rhombohedral Mo2S3Se [R3m] by r²SCAN+D3(BJ) => lattice constant a 3.203 Å, lattice constant c 74.81 Å
monoclinic Pd2Au2Ag3(110) surface [C2/m], 11.0 Å film by PBEsol => work function 4.9 eV
rhombohedral Ta2Nb2V3C7 [R-3m] by PBEsol => formation energy -0.6 eV per atom
trigonal Ge3Si2C(11-20) surface [P3m1], 7.3 Å film by HSE06 => electron affinity 4.5 eV
YLuSi2 [Pm] by r²SCAN => density 6.388 g/cm³, mean distance to the nearest neighbour 2.698 Å, mean distance from Y to its 7 nearest neighbours 2.970 Å, mean distance from Lu to its 7 nearest neighbours 2.963 Å
tetragonal Li2AgAsS4 [I-42m] by r²SCAN => formation energy -0.7 eV per atom
tetragonal Na2CrO4(100) surface [I-42m], 13.8 Å film by LDA => electron affinity 4.3 eV
orthorhombic Cr5B6 [Cmmm], Mn dopant on a Cr site (MnCr) (site 2 of 3), 1 in 20 by PBEsol => substitution energy 0.2 eV
orthorhombic Mg5In6Al [Immm], neutral In-site vacancy (VIn) (next to 1 Al, 4 In and 7 Mg), 36-atom cell, from the pure elements by MACE-MPA-0 (machine-learned potential) => formation energy 0.6 eV
orthorhombic BSe [Fmm2], two-dimensional crystal, 2 layers by r²SCAN+D3(BJ) (remark: doubtful: the cell may not be fully relaxed) => hole mass (harmonic mean over directions) 7.692 m_e
monoclinic VNbO4 [C2/c], neutral vanadium-site vacancy (v_V), 24-atom cell by HSE06 => mean outward shift of the defect site's first shell of neighbours 0.192 Å, largest shift of a host atom 0.259 Å
monoclinic Hf3ZrNi4Ga2BiSb [C2] by r²SCAN (remark: doubtful) => mean electron effective mass 0.58 electron masses
Zr2TiCo3Cu6 [Fmmm] by r²SCAN => calculated band gap 0.0 eV
rhombohedral Y3N2(11-20) surface [R-3m], 3.5 Å film by GAM => work function 2.8 eV
monoclinic B4PAs2Sb [Cm] by HSE06 => calculated band gap 1.4 eV
trigonal HfNbTe4 [P-3m1], Ta dopant on a Nb site (TaNb), 1 in 4 by r²SCAN+D3(BJ) => substitution energy 0.3 eV
tetragonal Rb2SiH5F [I4mm] by revTPSS => mean electron effective mass 0.60 electron masses
tetragonal Zr2Ta2Rh [I4/mmm] by vdW-DF-C09 (remark: doubtful: it includes the strain energy of another functional's geometry) => formation energy -0.3 eV per atom
tetragonal HfTiTa2Ge2(100) surface [I4mm], 7.6 Å film by HSE06 (remark: doubtful: it includes the strain energy of another functional's geometry) => surface energy 2.5 J/m²
orthorhombic SnGe3(110) surface [Pmm2], 10.6 Å film, hydrogen-capped by PBEsol => surface energy relative to the bulk and H2 molecules 0.433 J/m²
Pd2Sn [Pnma], W substituting for Sn, 1 in 8 by PBEsol => density of states within about 0.4 eV of the Fermi level 0.488 states/eV per atom
Nb2Al [I4/mcm], neutral Al vacancy, 24-atom cell, Nb-rich by PET-OMat-S (machine-learned potential) => formation energy 2.3 eV
Ca2Ir3AuGe4 [P-4m2] by HSE12 => density of states within about 0.4 eV of the Fermi level 0.424 states/eV per atom
tetragonal CaRuCoSi2 [I-4m2], Ni dopant on a Co site (NiCo), 1 in 5 by r²SCAN+rVV10 => density of states within about 0.4 eV of the Fermi level 0.450 states/eV per atom